Computed values

Task: estimate the HSEsol+SOC result for a film, in (11-20) orientation, of Sc₂SiS (approximately 7 Å thick, {110} in cubic notation, with yttrium replacing the outermost scandium) (remark: doubtful).
Answer: average DOS within approximately ±0.2 eV of the Fermi level 0.302 states/eV per atom

Q: What does vdW-DF3-opt2 give for BaCa in P4/nmm?
A: The average DOS within approximately ±0.2 eV of the Fermi level is 1.247 states/eV per atom and the Fermi-surface average of vF is 2.070 10⁵ m/s.

Task: estimate the WC result for substitutional La on the Ba site in BaZn₂GeSi in I4mm, No. 107 (1 out of 5).
Answer: average DOS within approximately ±0.4 eV of the Fermi level 0.262 states/eV per atom

Q: What does GGA-PBEsol give for a (1 1 0) slab of intermetallic ScAuCuGa in F-43m, No. 216 (film thickness 11.2 Å)?
A: The vacuum work function is 4.14 eV.

Q: What does GGA-PBEsol give for a neutral Fe antisite on the Ni site (site 1 of 2) in intermetallic FePdNi₆ in P-6m2, No. 187 (cell size N_atoms = 24)?
A: The average DOS within approximately ±0.4 eV of the Fermi level is 1.138 states/eV per atom, the spin polarisation near the Fermi level is -60.23 %, the total magnetic moment per cell is 23.18 Bohr magnetons and the highest spin moment of any atom is 2.898 Bohr magnetons.

Q: What does HSE give for a neutral I-site vacancy in Sr₂CuO₂ClI in I4mm, No. 107 (cell size N_atoms = 35)?
A: The average DOS within approximately ±0.4 eV of the Fermi level is 0.077 states/eV per atom.

Task: estimate the HSE result for a (10-10) slab of γ-MnSe (film thickness 14.3 Å) (remark: not the ground state).
Answer: magnetization M 2.50 μB/atom

Q: What does PET-OMat-S (machine-learned potential) give for a neutral W vacancy (site 3 of 3) in TaW7 in R-3m (32-atom cell, W-rich)?
A: The formation energy E_f is 3.85 eV.